{"compound": "tetragonal BiCdSiS₄", "space_group": "P4/nnc, #126", "method": "DFT (r2SCAN)", "calculated minimum direct energy gap [eV]": 2.83}
{"compound": "orthorhombic SiS", "space_group": "Pnma, #62", "method": "r²SCAN+D4", "ΔH_f [eV per atom]": -0.1}
{"compound": "trigonal TiNb₂C₃", "space_group": "P3̄m1, #164", "method": "r²SCAN with the coupling to phonons", "r2SCAN Sommerfeld coefficient [mJ/(mol K²)]": 6.81}
{"compound": "cubic AcCrO₃", "space_group": "Pm3̄m, #221", "method": "DFT (r2SCAN)", "G-modulus [GPa]": 120, "Young modulus [GPa]": 299}
{"compound": "Cu3GeTa2NbO11", "space_group": "C2221", "method": "r²SCAN+U", "magnetization M [μB/atom]": 0.0}
{"compound": "Ti6OsSi", "space_group": "Pm-3", "method": "DFT (r2SCAN)", "bulk elastic modulus [GPa]": 151}
{"compound": "zinc blende AlP", "method": "time-dependent r²SCAN", "TDDFT principal electron energy-loss peak position [eV]": 16.7}
{"compound": "rhombohedral ScSiSe₃", "space_group": "R3̄, #148", "method": "DFT (r2SCAN)", "bulk elastic modulus [GPa]": 23}